Calculated properties

| crystal | symmetry | case | functional | remark | ²⁹Si isotropic hyperfine coupling constant [MHz] | ²⁹Si dipolar hyperfine coupling T (A∥ = a_iso + 2T) [MHz] |
|---|---|---|---|---|---|---|
| Si | - | complex of nitrogen at an interstitial site and arsenic on a lattice site, charge +1, spin 1/2, about C1 symmetry, nucleus: Si with 1 N at 1.74 Å, 2 Si at 2.33 to 2.46 Å and 1 As at 2.40 Å, 2.98 Å from the atom with the most spin | DD-PBE0 on HSE06 geometries | this charge is never the stable one; the isotropic part lacks core polarization | -82.0 | -1.07 |
| 4H-SiC | P63mc | B on C's site next to O on C's site, 4H polytype, charge 0, spin 1/2, on the hexagonal site of C and the quasi-cubic site of C, about Cs symmetry, nucleus: Si with 4 C at 1.86 to 1.90 Å, 3.09 Å from the atom with the most spin, mean of 2 alike | DD-PBE0 on HSE06 geometries | the isotropic part lacks core polarization | -29.1 | -1.15 |
| beta-Si3N4 | P6_3/m, hexagonal | complex of hydrogen at an interstitial site and titanium at the silicon position, charge -2, spin 1/2, about Cs symmetry, nucleus: Si with 4 N at 1.67 to 1.82 Å and 1 H at 1.75 Å, 2.84 Å from the atom with the most spin, mean of 2 alike | DFT-HSE06 | the isotropic part lacks core polarization | -11.2 | -0.89 |
| quartz (SiO2) | P3_221, trigonal | platinum at the silicon position, charge 0, spin 1, about C2 symmetry, nucleus: Si with 4 O at 1.60 to 1.62 Å, 3.3 Å from the atom with the most spin, mean of 2 alike | DD-PBE0 on HSE06 geometries | the isotropic part lacks core polarization | 4.09 | -0.46 |